Calculations on a Si dangling bond (two O neighbors and one Si neighbor) near the interface between SiO₂ and Si₀.₇₅Ge₀.₂₅(110) pseudomorphically strained to Si (1.4 Å into the amorphous SiO2 from interface 1, total charge 0, reaction: Si• + H2O → Si-OH + H) with r2SCAN+rVV10 (remark: one path at one site in one model; the released atom ends up bonded, not free; an end point may not be fully relaxed; the path dips below its start; not checked against measurements) yield an IS energy referenced to the separated reactants, neutral dangling bond and gas-phase H₂O of -0.50 eV.
With PBE0-D3(BJ)//ωB97X-D3(BJ), we obtain for the reactant complex of the gas-phase protolysis ScCp3 + HCOOH → Sc(HCOO)Cp2 + CpH (singlet) (remark: not checked against measurements) a H − H(separated reactants) at 298 K of -61.7 kJ mol⁻¹.